DFT results

DFT-r2SCAN predicts that ZrMoN (No. 129) has a lowest principal value of ρe-ph at room temperature from the r2SCAN functional of 18.36 μΩ-cm, a resistivity ratio of the least conductive to the most conductive direction at the r2SCAN level of 1.15, a phonon-limited resistivity at 77 K from the Ziman formula (r2SCAN) of 1.71 μΩ-cm, a r2SCAN relative temperature coefficient of the electron-phonon resistivity, d(ln ρ)/dT, at room temperature of 0.423 % per K, a Drude mean free time of electrons at room temperature from the r2SCAN functional of 10.1 fs and a ħω_p (r²SCAN) of 5.01 eV.
DFT-r2SCAN predicts that the (021) surface of GaAl7N8 (Cm) has a surface energy σ of 2.36 J/m^2.
DFT-r2SCAN gives L10 NiZn a ΔEf of -0.25 eV per atom.
r2SCAN+DMFT at 600 K with a fixed double counting, paramagnetic, with an assumed rate for phonons predicts that V3Co20B6 (Fm-3m) has a ρ_DMFT(600 K) of 94 μΩ-cm.
DFT-r2SCAN predicts that Nb₃Rh₇ (151) (No. 65) has a WF of 4.94 eV.
DFT-HSE06 gives monoclinic AlNbO₄ (No. 12) a volume of 11.7 A^3/atom.
AMSET without the carriers' screening of phonons (r2SCAN's bands fitted to HSE06's, with spin-orbit coupling) predicts that chalcopyrite ZnSiAs2 (I-42d) has a μp at 600 K from AMSET of 125 cm²/Vs, an AMSET-calculated p-type power factor maximized over carrier concentration at 600 K of 39.2 μW/(cm K²), a p-type Seebeck coefficient S (10¹⁹ cm⁻³, 600 K, AMSET) of 358 uV/K, a ZT_max (p-type, T = 600 K, κph assumed) of 0.97, a second-best-axis μp at 600 K computed with AMSET of 116 cm²/Vs and a 1/τ_POP (holes, pure crystal, 600 K) of 28.4 per ps.
HSE06+D3 predicts that Ca3Bi2Te6 (R-3m) has a 4-phonon scattering normalised by total scattering for heat-transporting modes at room temperature (phonon Boltzmann equation, HSE06 hybrid DFT) of 9.1 %, a phonon mean free path at 50% cumulative lattice thermal conductivity at room temperature (BTE, HSE06) of 24.8 nm and an isotopically pure mean κL at room temperature (HSE06, BTE) of 2.58 W/mK.
r2SCAN+rVV10 gives AgSn₂Se₃ (No. 71) a shear modulus of 24 GPa and an E of 65 GPa.
r2SCAN+rVV10 predicts that Pb3Sb8 (R-3m) has a B0 of 40 GPa.
Boltzmann equation in PET-MAD, on a structure that the potential relaxed and DFT didn't gives Sr₃GaP₃ (No. 64) (temperature: 300) an orientationally averaged κph at room temperature from the BTE with MLIP force constants of 2.03 W/mK, a mean phonon thermal conductivity κph at room temperature for isotopically pure material (Boltzmann transport, machine-learned force field) of 2.03 W/mK, an average phonon broadening relative to mode frequency at room temperature from the BTE with a machine-learning force field of 2.44 %, a proportion of lattice thermal conductivity due to interband phonon tunnelling at room temperature (Boltzmann transport, machine-learned interatomic potential) of 10.99 %, a four-phonon scattering fraction for heat-carrying phonons at room temperature (BTE, MLIP) of 6.7 % and a Λ at κ_cum/κL = 0.5 (MLP-based phonon BTE, 300 K) of 38.9 nm.
r2SCAN+rVV10 predicts that Bi2GeS4 (R3m) has a shear modulus of 22 GPa and an E of 54 GPa.
DFT-r2SCAN predicts that Sr₄Hf₃TiO₁₂ (No. 2) has a r2SCAN Boltzmann-transport lattice thermal conductivity κl along the best-conducting direction at room temperature of 2.67 W/mK.
DFT-r2SCAN gives rhombohedral BiFeO₃ a ΔEf of -1.48 eV per atom.
HSEsol gives Ag₂CdSnTe₄ (No. 82) a volume of 32.7 A^3/atom.
DFT-r2SCAN gives Sc2ZnS (Cmcm) a shear modulus of 51 GPa and an E of 130 GPa.